Calculated properties

InNiRuZr (space group F-43m) was studied in MACE-MPA-0 (machine-learned potential), where its lowest optical phonon at the zone centre (negative if imaginary) equals 154.2 cm⁻¹.

In5NP4 (space group R3m) was studied in DFT (r2SCAN), where its lowest optical phonon at the zone centre (negative if imaginary) equals 38.19 cm⁻¹.

HfInZnZr (space group I4/mmm) (under 10 GPa pressure) was studied in DFT (r2SCAN), where its lowest optical phonon at the zone centre (negative if imaginary) equals 73.71 cm⁻¹.

Within r²SCAN+D3(BJ), Br6Ca2Pb (space group C2/m) (under biaxial strain of +2.4% in the (001) plane) is found to have a lowest optical phonon at the zone centre (negative if imaginary) of 13.17 cm⁻¹.

In3N7Sc4 (space group R3m) was studied in PET-OMat-S+D3(BJ) (machine-learned potential), where its lowest optical phonon at the zone centre (negative if imaginary) equals 66.14 cm⁻¹.

FeV2 (space group P-3m1) (with the lattice vectors of V2Ru) was studied in DFT (PBEsol), where its lowest optical phonon at the zone centre (negative if imaginary) equals 185.4 cm⁻¹.

Within DFT (PBEsol), Cl3GeNa (space group R3c) (under biaxial strain of +1.5% in the (0001) plane) is found to have a lowest optical phonon at the zone centre (negative if imaginary) of 46.13 cm⁻¹, a mean electronic relative permittivity of 3.317, a long-wavelength refractive index (mean over directions) of 1.821 and a birefringence (extraordinary less ordinary index) of -0.018.

Within Stillinger-Weber (force field), Hg2Zn3S2Te3 (space group Imm2) (-2% uniaxial strain along [100]) is found to have a lowest optical phonon at the zone centre (negative if imaginary) of 36.60 cm⁻¹.

Within DFT (r2SCAN), Al2SnTe (space group I-42d) is found to have a lowest optical phonon at the zone centre (negative if imaginary) of 63.50 cm⁻¹.

Within vdW-DF3-opt2, RuO4 (ruthenium(VIII) oxide) (space group I-42m) is found to have a lowest optical phonon at the zone centre (negative if imaginary) of 93.31 cm⁻¹.

BaCaSr4 (space group P4/mmm) was studied in hybrid DFT (HSE06), where its lowest optical phonon at the zone centre (negative if imaginary) equals 45.42 cm⁻¹.

Within DFT (PBEsol), ordered Cs0.5Rb0.5HTe (space group Pm) is found to have a lowest optical phonon at the zone centre (negative if imaginary) of 15.58 cm⁻¹, a mean electronic relative permittivity of 3.573 and a long-wavelength refractive index (mean over directions) of 1.890.

CaHfPt2 (space group P4/mmm) was studied in hybrid DFT (HSE06), where its lowest optical phonon at the zone centre (negative if imaginary) equals 75.20 cm⁻¹.

Within DFT (r2SCAN), Cu2SnS3 (dicopper tin trisulfide) (space group Cc) is found to have a lowest optical phonon at the zone centre (negative if imaginary) of 57.11 cm⁻¹.

BrHSTl2 (space group P21/m) (under uniaxial strain of +2% in the [100] direction) was studied in DFT (PBEsol), where its lowest optical phonon at the zone centre (negative if imaginary) equals 25.82 cm⁻¹, its mean electronic relative permittivity equals 7.067 and its long-wavelength refractive index (mean over directions) equals 2.658.

ClCs4I4Tl (space group I4) (under uniaxial strain of +0.8% in the [100] direction) was studied in PET-OMAD-S (machine-learned potential), where its lowest optical phonon at the zone centre (negative if imaginary) equals 19.28 cm⁻¹.

BrH3S (space group R3m) (under uniaxial strain of +1.5% in the [1-100] direction) was studied in r²SCAN+D3(BJ) (remark: doubtful: it relaxed to a cell whose proportions differ from the given one's by over 8%), where its lowest optical phonon at the zone centre (negative if imaginary) equals 108.7 cm⁻¹.

AlBaFGe (space group P4/nmm) was studied in SevenNet-0 (machine-learned potential), where its lowest optical phonon at the zone centre (negative if imaginary) equals 53.32 cm⁻¹.

Within HISS, Al3Hf2Ti2 (space group P6/mmm) is found to have a lowest optical phonon at the zone centre (negative if imaginary) of 119.7 cm⁻¹.

WTiMo2Te8 (space group Pmm2) (at 0.5 GPa) was studied in r²SCAN+rVV10, where its lowest optical phonon at the zone centre (negative if imaginary) equals 24.92 cm⁻¹.

Within DFT (r2SCAN), Hf3MgN4 (space group Pm-3m) ([001]–[110] shear strain: +1.2%) is found to have a lowest optical phonon at the zone centre (negative if imaginary) of 139.5 cm⁻¹.

Al2CTe (space group I-42d) was studied in MACE-MPA-0 (machine-learned potential), where its lowest optical phonon at the zone centre (negative if imaginary) equals 86.46 cm⁻¹.

GeSb4Se7 (space group P-3m1) ([1-100]–[0001] shear strain: +3%) was studied in optPBE-vdW, where its lowest optical phonon at the zone centre (negative if imaginary) equals 11.88 cm⁻¹.

CdMg2S2Se4Zn3 (space group P1) (under biaxial strain of -4.5% in the (100) plane) was studied in DFT (PBEsol), where its lowest optical phonon at the zone centre (negative if imaginary) equals 43.63 cm⁻¹.